DFT results

Crystal  Case  Method  Remark  Result
α-quartz silica  C_Si-Li_i pair, charge -1  r2SCAN  such values missed their lab check  initial-state O 1s core-level shift ΔE_B with respect to the perfect crystal for the atom at 1.6 Å from the defect centre -3.50 eV; initial-state O 1s core-level shift ΔE_B with respect to the perfect crystal for the atom at 1.7 Å from the defect centre -0.25 eV; initial-state O 1s core-level shift ΔE_B with respect to the perfect crystal for the atom at 1.8 Å from the defect centre -0.28 eV; initial-state O 1s core-level shift ΔE_B with respect to the perfect crystal for the atom at 2.1 Å from the defect centre -3.73 eV; initial-state Si 2p core-level shift ΔE_B with respect to the perfect crystal for the atom at 2.9 Å from the defect centre -2.10 eV; initial-state Si 2p core-level shift ΔE_B with respect to the perfect crystal for the atom at 3.1 Å from the defect centre -0.62 eV
m-hafnium oxide  S_O-F_i pair, charge +1, on the O site with 3 Hf at 2.04 to 2.14 Å  r2SCAN  such values missed their lab check  initial-state O 1s core-level shift ΔE_B with respect to the perfect crystal for the atom at 2.4 Å from the defect centre 0.49 eV; initial-state O 1s ΔBE referenced to the defect-free host (1 atom, distance to defect center 2.6 Å, algebraic minimum over 2 nonequivalent sites at that distance) 0.48 eV; initial-state chemical shift of the oxygen 1s binding energy, referenced to the perfect lattice, for the atom with the higher value of 2 distinct kinds lying 2.6 Å from the centre of the defect 1.88 eV; initial-state O 1s core-level shift ΔE_B with respect to the perfect crystal for the atom at 2.7 Å from the defect centre 0.44 eV; initial-state O 1s core-level shift ΔE_B with respect to the perfect crystal for the atom at 3.0 Å from the defect centre 0.06 eV; initial-state O 1s core-level shift ΔE_B with respect to the perfect crystal for the atom at 3.2 Å from the defect centre 0.43 eV